Simulation summary

Calculations on Pd₆Pt₅Sn in Cmmm with r2SCAN yield an average volume of palladium atoms by Bader partitioning of 14.4 Å^3, an average volume of platinum atoms by Bader partitioning of 16.8 Å^3 and an average volume of tin atoms by Bader partitioning of 14.0 Å^3.
Calculations on Ca2PtGe2 in C2/m with r2SCAN yield an average volume of calcium atoms by Bader partitioning of 14.0 Å^3, an average volume of platinum atoms by Bader partitioning of 27.7 Å^3 and an average volume of germanium atoms by Bader partitioning of 26.3 Å^3.
Calculations on LaNi₃CuAl in P2/m with r2SCAN yield an average volume of lanthanum atoms by Bader partitioning of 20.1 Å^3, an average volume of nickel atoms by Bader partitioning of 15.4 Å^3, an average volume of copper atoms by Bader partitioning of 15.6 Å^3 and an average volume of aluminum atoms by Bader partitioning of 8.5 Å^3.
With r2SCAN, we obtain for Ni₆ZnP₃ in Cmc2₁ an average volume of nickel atoms by Bader partitioning of 10.8 Å^3, an average volume of zinc atoms by Bader partitioning of 12.6 Å^3 and an average volume of phosphorus atoms by Bader partitioning of 13.5 Å^3.
Calculations on CaMg₃Br₈ in R-3m with r2SCAN+rVV10 yield an average volume of calcium atoms by Bader partitioning of 13.1 Å^3, an average volume of magnesium atoms by Bader partitioning of 6.0 Å^3 and an average volume of bromine atoms by Bader partitioning of 37.9 Å^3.
With r2SCAN+rVV10, we obtain for Cs4Y3UTe8 in R-3m an average volume of cesium atoms by Bader partitioning of 40.1 Å^3, an average volume of yttrium atoms by Bader partitioning of 16.9 Å^3, an average volume of uranium atoms by Bader partitioning of 24.5 Å^3 and an average volume of tellurium atoms by Bader partitioning of 49.6 Å^3.
Calculations on Sr₂IrN in I-42d with r2SCAN+rVV10 yield an average volume of strontium atoms by Bader partitioning of 27.7 Å^3, an average volume of iridium atoms by Bader partitioning of 37.3 Å^3 and an average volume of nitrogen atoms by Bader partitioning of 13.2 Å^3.
With r2SCAN, we obtain for KNO₃-III an average volume of potassium atoms by Bader partitioning of 19.7 Å^3, an average volume of nitrogen atoms by Bader partitioning of 6.2 Å^3 and an average volume of oxygen atoms by Bader partitioning of 16.5 Å^3.
Calculations on K₂RaAm₂O₇ in I4/mmm with r2SCAN yield an average volume of potassium atoms by Bader partitioning of 20.5 Å^3, an average volume of radium atoms by Bader partitioning of 25.4 Å^3, an average volume of americium atoms by Bader partitioning of 14.4 Å^3 and an average volume of oxygen atoms by Bader partitioning of 15.7 Å^3.
With r2SCAN, we obtain for La₂IrCuGe₄ in Amm2 an average volume of lanthanum atoms by Bader partitioning of 22.1 Å^3, an average volume of iridium atoms by Bader partitioning of 22.7 Å^3, an average volume of copper atoms by Bader partitioning of 15.2 Å^3 and an average volume of germanium atoms by Bader partitioning of 20.5 Å^3.
With r2SCAN+rVV10, we obtain for InSnSe₃ in P-31m an average volume of indium atoms by Bader partitioning of 17.7 Å^3, an average volume of tin atoms by Bader partitioning of 22.5 Å^3 and an average volume of selenium atoms by Bader partitioning of 32.9 Å^3.
With r2SCAN, we obtain for La₂GeS₅ in P2₁/c an average volume of lanthanum atoms by Bader partitioning of 20.9 Å^3, an average volume of germanium atoms by Bader partitioning of 12.6 Å^3 and an average volume of sulfur atoms by Bader partitioning of 27.5 Å^3.